crystal & system & functional & remark & result \\
\hline
CO-precovered Mo(110) (7.1 CO per nm²) with adsorbed COOH & in-plane cell area 1.12 nm² & r2SCAN+rVV10//rev-vdW-DF2 & the same calculation in rev-vdW-DF2 missed its lab check on clean surfaces & formation energy (against H2O(g), CH4(g) and H2(g)) 0.76 eV; change in adsorption energy from the clean surface (positive if weaker) 0.15 eV \\
SiH$_3$SiHSiH$_3$_ad on the Si termination of tetragonal WSi$_2$(112) already bearing Br adatoms at an areal density of 6.4 nm⁻² & in-plane cell area 1.24 nm² & RPBE//rev-vdW-DF2 & the same calculation in rev-vdW-DF2 missed its lab check on clean surfaces; the surface itself rearranges; the layer rearranges into a higher form than its reference, and a lower one may exist; the layer has a lower arrangement that the search missed & formation energy (against SiH4(g) and H2(g)) 1.20 eV; change in adsorption energy from the clean surface (positive if weaker) 1.51 eV \\
chlorine interstitial (Cl_i) in a-In-Ga-Zn-O with In:Ga:Zn = 1:3:6 & where at net charge -1 it sits as a chloride ion forming a 2.55 Å Cl–In bond plus 2.58 Å and 2.64 Å Cl–Zn bonds, electron chemical potential at the CBM, referred to (1/2)Cl$_2$ & HISS & a learned potential made the glass; not checked against measurements; one site in one model & formation energy (charge -1) -2.03 eV \\
one added water molecule (whole or as two hydroxyls) in amorphous Ga-Zn oxide (Ga:Zn = 1:2) & at a site beside a void where it rests at charge 0 as two hydroxyls, with O bonded to Ga at 1.90 Å, Zn at 2.03 Å, Zn at 2.44 Å, and O bonded to Zn at 1.99 Å, Zn at 2.05 Å, Zn at 2.36 Å, Fermi level at the conduction band minimum, against water vapour & DD-PBE0 & a learned potential made the glass; not checked against measurements, and a related check on crystals missed; without dispersion; one site in one model & formation energy (charge 0) -0.66 eV \\
Rh(CH$_2$CHCH$_2$) on Al/Rh-terminated RhAl(110) with 3.0 preadsorbed Cl atoms/nm² & in-plane cell area 1.01 nm² & RPBE//rev-vdW-DF2 & the same calculation in rev-vdW-DF2 missed its lab check on clean surfaces; the layer rearranges into a higher form than its reference, and a lower one may exist & formation energy (against Rh(s), CH4(g) and H2(g)) 3.67 eV; change in adsorption energy from the clean surface (positive if weaker) 0.13 eV \\
SiH$_2$Cl adsorbed on the Co/Si-terminated (100) surface of CoSi at an acetylacetonate precoverage of 2.6 nm⁻² & 1.56 nm² cell, acac: acetylacetonate & optB88-vdW//rev-vdW-DF2 & the same calculation in rev-vdW-DF2 missed its lab check on clean surfaces & formation energy (against SiH4(g), HCl(g) and H2(g)) -1.57 eV \\
Si vacancy near the interface of pseudomorphic Ge on Si(001) & 2.1 Å into the Si from interface 1, at a site bonded to 4 Si, Fermi level at the VBM of Ge, against Si & r2SCAN & one site in one model; a nearby site is lower; a lower state of another sort isn't counted; not checked against measurements & formation energy (charge 0) 3.76 eV \\
SiH$_2$CH$_3$ adsorbed on the Pt (111) facet & - & RPBE//rev-vdW-DF2 & the same calculation in rev-vdW-DF2 missed its lab check & formation energy (against CH4(g), SiH4(g) and H2(g)) -0.39 eV \\